r2SCAN on r2SCAN+rVV10 geometries predicts that a Cl atom (in ClMoO2; bonded to Mo) of the adsorbed product of the step O-H* + MoO2Cl2 → O-MoO2Cl* + HCl on hydroxylated (111)-oriented slab of bixbyite Y2O3 with 3.1 bridged OH groups per nm² (at a coverage of 0.52/nm²) (remark: the product may have lower forms; less sure, as electrons probably drifted into a level that the hole pulls down) has a Bader atomic charge q(Cl) in the core-hole final state, hole charge counted of 0.13 e and a change in adsorbate Bader electron population from the ground state to the core-hole state (overestimates electron transfer) of 0.30.

r2SCAN on r2SCAN+rVV10 geometries predicts that a Cl atom (bonded to Zr; accepting an H bond from O; Cl-Zr 2.44 Å) of intact adsorbed ZrCl4 on OH-terminated amorphous InGaZnO4 (6.9 OH nm⁻²) (at a coverage of 0.86/nm²) (remark: one small patch, and a learned potential made the glass; the surface is metastable, as it has a lower form; a bond of the surface opens) has a net Bader charge of the chlorine atom in the ground state of -0.68 e, a Bader atomic charge q(Cl) in the core-hole final state, hole charge counted of 0.05 e and a change in adsorbate Bader electron population from the ground state to the core-hole state (overestimates electron transfer) of 0.22.

r2SCAN on r2SCAN+rVV10 geometries predicts that a Cl atom (in ClOS; bonded to S; accepting an H bond from O) of reacted SOCl2 (split into ClO2S (with O from the slab, on Hf) and Cl (on Hf)) on OH-terminated amorphous HfO2 (6.7 OH nm⁻²) (at a coverage of 0.84/nm²) (remark: one small patch, and a learned potential made the glass; other products may be lower) has a net Bader charge of the chlorine atom in the ground state of -0.46 e, a Bader atomic charge q(Cl) in the core-hole final state, hole charge counted of 0.12 e and a change in adsorbate Bader electron population from the ground state to the core-hole state (overestimates electron transfer) of 0.24.

r2SCAN on r2SCAN+rVV10 geometries predicts that a Cl atom (bonded to Mo, and to Ru of the surface; one of 2 alike) of intact adsorbed MoO2Cl2 on 0.25 ML O(hcp)/Ru(0001)-(2×2) (at a coverage of 0.99/nm²) (remark: at best metastable, as a reacted form is lower) has a net Bader charge of the chlorine atom in the ground state of -0.51 e, a Bader atomic charge q(Cl) in the core-hole final state, hole charge counted of 0.01 e and a change in adsorbate Bader electron population from the ground state to the core-hole state (overestimates electron transfer) of 0.61.

r2SCAN on r2SCAN+rVV10 geometries predicts that a Cl atom (bonded to Mo, and to 2 Cu of the surface; one of 2 alike) of intact adsorbed MoCl5 on pristine copper (111) substrate (at a coverage of 1.14/nm²) (remark: may include a change of magnetic state) has a Bader atomic charge q(Cl) in the core-hole final state, hole charge counted of -0.03 e and a change in adsorbate Bader electron population from the ground state to the core-hole state (overestimates electron transfer) of 0.59.

r2SCAN on r2SCAN+rVV10 geometries predicts that a Cl atom (in Cl3Hf; bonded to Hf; one of 3 alike) of the adsorbed product of the step O-H* + HfCl4 → O-HfCl3* + HCl on OH-covered 4H-SiC (0001) face (one OH per topmost silicon atom) (at a coverage of 1.02/nm²) (remark: an idealized termination; the product may have lower forms) has a net Bader charge of the chlorine atom in the ground state of -0.60 e, a Bader atomic charge q(Cl) in the core-hole final state, hole charge counted of 0.11 e, a change in adsorbate Bader electron population from the ground state to the core-hole state (overestimates electron transfer) of 0.17 and a max–min spread in initial-state Cl 2p3/2 chemical shifts among like atoms of 0.32 eV.

r2SCAN on r2SCAN+rVV10 geometries gives a Cl atom (in CH3AlCl; bonded to Al) of reacted AlMe2Cl (split into CH3AlCl (on Ge) and CH3 (on Ge)) on bare Ge(100), with buckled dimers (p(2×2)) (coverage 0.78 per nm²) (remark: other products may be lower) a net Bader charge of the chlorine atom in the ground state of -0.83 e, a Bader atomic charge q(Cl) in the core-hole final state, hole charge counted of -0.02 e and a change in adsorbate Bader electron population from the ground state to the core-hole state (overestimates electron transfer) of 0.33.

r2SCAN on r2SCAN+rVV10 geometries gives a Cl atom (bonded to Mo, and to Ir of the surface; Cl-Mo 2.57 Å, Cl-surface Ir 2.38 Å; one of 2 alike) of intact adsorbed MoOCl4 on pristine iridium (111) substrate (at a coverage of 0.98/nm²) (remark: partly dissociated, with a bond stretched by over 18%; at best metastable, as a reacted form is lower) a net Bader charge of the chlorine atom in the ground state of -0.43 e, a Bader atomic charge q(Cl) in the core-hole final state, hole charge counted of 0.02 e, a change in adsorbate Bader electron population from the ground state to the core-hole state (overestimates electron transfer) of 0.70 and a max–min spread in initial-state Cl 2p3/2 chemical shifts among like atoms of 0.38 eV.

r2SCAN on r2SCAN+rVV10 geometries predicts that a Cl atom (bonded to Al, and to Al of the surface) of intact adsorbed AlMe2Cl on clean NiAl(110) (at a coverage of 1.08/nm²) has a net Bader charge of the chlorine atom in the ground state of -0.86 e, a Bader atomic charge q(Cl) in the core-hole final state, hole charge counted of -0.14 e and a change in adsorbate Bader electron population from the ground state to the core-hole state (overestimates electron transfer) of 0.36.

r2SCAN on r2SCAN+rVV10 geometries predicts that a Cl atom (bonded to Al of the surface) of reacted MoO2Cl2 (split into ClMoO2 (on Al and N) and Cl (on Al)) on clean AlN(10-10) (at a coverage of 1.08/nm²) (remark: other products may be lower) has a net Bader charge of the chlorine atom in the ground state of -0.82 e, a Bader atomic charge q(Cl) in the core-hole final state, hole charge counted of 0.00 e and a change in adsorbate Bader electron population from the ground state to the core-hole state (overestimates electron transfer) of 0.16.

r2SCAN on r2SCAN+rVV10 geometries gives a Cl atom (bonded to Ga of the surface) of reacted SiH2Cl2 (split into ClH2Si (on As) and Cl (on Ga)) on bare GaAs(110) (coverage 0.74 per nm²) (remark: other products may be lower) a net Bader charge of the chlorine atom in the ground state of -0.62 e, a Bader atomic charge q(Cl) in the core-hole final state, hole charge counted of 0.06 e and a change in adsorbate Bader electron population from the ground state to the core-hole state (overestimates electron transfer) of 0.26.

r2SCAN on r2SCAN+rVV10 geometries predicts that a Cl atom (in Cl4Nb; bonded to Nb; one of 2 alike) of reacted NbCl5 (split into Cl4Nb (on Al and O) and Cl (on Al)) on bare (0001) surface of α-Al2O3 (at a coverage of 0.73/nm²) (remark: other products may be lower) has a net Bader charge of the chlorine atom in the ground state of -0.47 e, a Bader atomic charge q(Cl) in the core-hole final state, hole charge counted of 0.09 e, a change in adsorbate Bader electron population from the ground state to the core-hole state (overestimates electron transfer) of 0.29 and a max–min spread in initial-state Cl 2p3/2 chemical shifts among like atoms of 0.15 eV.